Tl5Br4I (I4/mmm), (110) surface, 13.3 Å film / PBEsol / VBM depth below vacuum: 5.07 eV
LuSc3H4O4Se4 (#8) / MACE-MPA-0+D3(BJ) (machine-learned potential) / bulk modulus B: 74 GPa